[RPBE ΔSCF on r2SCAN+rVV10 geometries] clean (100) surface of TiN, surface Ti atom (bonded to 5 N, and to O of the adsorbate; 0.3 Å above the adsorbate-free surface's top heavy atom) beside intact adsorbed MoOCl4, coverage 0.86 per nm² (remark: its lab check passed, but had no case like this; partly dissociated, with a bond stretched by over 18%; may be in another magnetic state; its calibration, in a metal, may not carry over; may include a change of magnetic state): core-level Ti 2p3/2 binding energy (from the Fermi level, calibrated to one measured line) = 455.03 eV
[HSE06 ΔSCF on r2SCAN+rVV10 geometries] hydroxylated anatase TiO2(001) surface (4.7 terminal OH/nm²), surface Ti atom (bonded to 5 O and H; 1.7 Å below the adsorbate-free surface's top heavy atom) beside intact adsorbed SiH2Cl2, coverage 0.78 per nm² (remark: its lab check passed, but had no case like this; the real surface's full reconstruction is left out; partly dissociated, with a bond stretched by over 18%; its calibration, in a metal, may not carry over; less sure for a transition metal in a compound): core-level Ti 2p3/2 binding energy (from the vacuum level of the adsorbate-free surface, calibrated to one measured line) = 463.87 eV
[PBEsol ΔSCF on r2SCAN+rVV10 geometries] clean Ti(0001), surface Ti atom (bonded to H and 9 Ti, and to O of the adsorbate; 0.1 Å above the adsorbate-free surface's top heavy atom; one of 2 alike) beside reacted iPrOH (split into C3H7O (on Ti) and H (on Ti)), coverage 0.84 per nm² (remark: its lab check passed, but had no case like this; other products may be lower): core-level Ti 2p3/2 binding energy (from the Fermi level, calibrated to one measured line) = 453.92 eV, core-level Ti 2p3/2 binding-energy shift (relative to the substrate's own line) = 0.19 eV
[r2SCAN ΔSCF] HfO2 (monoclinic, (001) orientation) between TiN(111) electrode layers, Ti atom (bonded to 1 H at 1.95 Å, 3 N at 2.03 to 2.10 Å and 1 O at 2.21 Å; bonded to the added H; in the electrode's outer plane) at interstitial H (0.9 Å outside the electrode's outer plane) in a stack (remark: atoms' shifts narrowly missed their lab check; one small model of the interface): core-level Ti 2p3/2 binding energy (from the Fermi level, calibrated to one measured line) = 454.68 eV, core-level Ti 2p binding-energy shift (relative to the mean line inside the electrode without the defect) = -0.53 eV
[PBEsol ΔSCF on r2SCAN+rVV10 geometries] bare C54-phase TiSi2(001), surface Ti atom (bonded to 7 Si, and to F of the adsorbate; level with the adsorbate-free surface's top heavy atom) beside reacted SF4 (split into S (on Si and Ti), 3 × F (on Ti) and F (on Si and Ti)), coverage 0.64 per nm² (remark: its lab check passed, but had no case like this; the thin slab distorts; the surface is metastable, as it has a lower form; its calibration, in a metal, may not carry over; other products may be lower): core-level Ti 2p3/2 binding energy (from the Fermi level, calibrated to one measured line) = 453.86 eV
[PBEsol ΔSCF on r2SCAN geometries] TiN(001)/monoclinic ZrO2(010)/TiN(001) capacitor with excess oxygen (5.5 atoms/nm²), Ti atom (bonded to 1 O at 2.05 Å and 5 N at 2.08 to 2.15 Å; bonded to the added O; 4.2 Å into the electrode from the electrode's other outer plane) at interstitial O (2.4 Å into the electrode from the electrode's outer plane) in a stack (remark: atoms' shifts narrowly missed their lab check; one small model of the interface; includes a wider rearrangement of the stack; atoms move off their sites): core-level Ti 2p3/2 binding energy (from the Fermi level, calibrated to one measured line) = 455.56 eV, core-level Ti 2p binding-energy shift (relative to the mean line inside the electrode without the defect) = 0.08 eV, initial-state part of the Ti 2p shift (relative to the mean line inside the electrode without the defect) = 0.10 eV, final-state (screening) part of the Ti 2p shift (relative to the mean line inside the electrode without the defect) = -0.02 eV
[PBEsol ΔSCF on r2SCAN+rVV10 geometries] bare monoclinic ZrO2(-111), Ti atom (in C9H21O3Ti; bonded to 3 O, and to 2 O of the surface) of reacted Ti(OiPr)4 (split into C9H21O3Ti (on O and Zr) and C3H7O (on Zr)), coverage 0.56 per nm² (remark: its lab check passed, but had no case like this; its calibration, in a metal, may not carry over; other products may be lower; less sure, as electrons probably drifted into a level that the hole pulls down; less sure for a transition metal in a compound): core-level Ti 2p3/2 binding energy (from the vacuum level of the adsorbate-free surface, calibrated to one measured line) = 462.29 eV
[HSE06 ΔSCF on r2SCAN+rVV10 geometries] hydroxylated α-Al2O3(0001) slab carrying 15.3 bridging OH groups per square nanometer of surface, Ti atom (bonded to 4 O, and to O of the surface) of intact adsorbed Ti(OMe)4, coverage 0.73 per nm² (remark: its lab check passed, but had no case like this; its calibration, in a metal, may not carry over; less sure, as electrons probably drifted into a level that the hole pulls down; less sure for a transition metal in a compound): core-level Ti 2p3/2 binding energy (from the vacuum level of the adsorbate-free surface, calibrated to one measured line) = 462.33 eV